Computed values

| Crystal | Case | Functional | Remark | Core-level Ga 2p binding-energy shift (relative to its element's mean in the defect-free film) [eV] |
|---|---|---|---|---|
| InGaZnO4 in the amorphous state | Ga atom (with a share of the trapped electrons; neighbours O at 1.92, 1.93 and 1.96 Å; nearest metal Zn at 2.49 Å; 1.6 Å from the defect) at an O vacancy holding one H (charge -1; as H on metal; the missing O was bonded to 2 Ga and 1 Zn; nearest metals Ga at 1.6 Å, Zn at 1.6 Å, Ga at 1.9 Å, Zn at 3.6 Å and Ga at 3.8 Å) | HSE06 ΔSCF on r²SCAN geometries | not checked against measurements; a learned potential made the glass; metals trap two of the electrons, and in HSE06 such forms are almost never as stable as charge +1; includes a lasting rearrangement of the glass; without the cell's charged background, about 0.2 eV higher per unit of positive charge | -0.48 |
| Ga2O3 in the amorphous state | Ga atom (with a share of the trapped electrons; neighbours O at 1.88, 1.90 and 1.91 Å; nearest metal Ga at 2.49 Å; 3.48 Å from the defect) at interstitial H (charge -1; as a hydroxyl; nearest metals Ga at 2.6 Å, Ga at 2.6 Å, Ga at 2.8 Å, Ga at 2.8 Å and Ga at 2.9 Å) | LAK ΔSCF on r²SCAN geometries | not checked against measurements; a learned potential made the glass; metals trap two of the electrons, and in HSE06 such forms are almost never as stable as charge +1; without the cell's charged background, about 0.2 eV higher per unit of positive charge | -0.93 |